YAg7F12 (P-1, triclinic) by DFT (r2SCAN) → net magnetic moment 0.00 μB/atom
Ba6RhAu2O (P21/c, monoclinic) by DFT (r2SCAN) → field gradient Vzz (Au) 8.39 ×10²¹ V/m², field gradient's asymmetry (Au) 0.63, quadrupole coupling size (Au) 111 MHz, highest NQR line (Au) 59.0 MHz
Zr2PtAl3 (R-3m) by DFT (r2SCAN) → field gradient Vzz (Pt) 13.7 ×10²¹ V/m², field gradient's asymmetry (Pt) 0.00
VFeSb (P-3m1) by DFT (r2SCAN) → electrons per atom (filled shells, V 3d) 4.0, band centre from the Fermi level (filled shells, V 3d) -1.83 eV, electrons per atom (filled shells, Fe 3d) 6.9, band centre from the Fermi level (filled shells, Fe 3d) -2.55 eV, electrons per atom (filled shells, Sb 5s) 1.6, band centre from the Fermi level (filled shells, Sb 5s) -10.81 eV
Mg2CoO4 (Fd-3m, cubic) by r²SCAN with spin–orbit coupling → orbital moments (spins along [110], Co) 0.042 μB, orbital moments (spins along c, Co) 0.042 μB
PdAuAl (Cmcm, orthorhombic) by DFT (r2SCAN) → field gradient Vzz (Au) -5.08 ×10²¹ V/m², field gradient's asymmetry (Au) 0.22
Li2Mg2NiIrSn2 (P-4m2, tetragonal), 193Ir Mössbauer spectrum by DFT (r2SCAN) → quadrupole splitting (Ir) 0.05 mm/s
ordered MgTe0.5S0.5 (P3m1, trigonal), substitutional Mn impurity at the Mg site, site 1b at 1/3 2/3 0.44, in the growth that favours it most by r²SCAN+rVV10 with HSE06 band edges → formation energy with Fermi level in mid gap 0.05 eV